First-principles data

[r2SCAN+rVV10] Mn1 Pt1 S4 in P2/m, #10 (remark: not the ground state): average S-site bond length (3 nearest neighbors) = 2.370 angstrom
[r2SCAN] K2RbSc3S6 in Cm: average S-site bond length (3 nearest neighbors) = 2.617 angstrom
[r2SCAN+rVV10] Nb1 S4 W1 in C2/m, #12: average S-site bond length (3 nearest neighbors) = 2.446 angstrom